rock-salt uranium monoantimonide was studied in r2SCAN meta-GGA, where its magnetization M equals 1.45 μ_B/atom.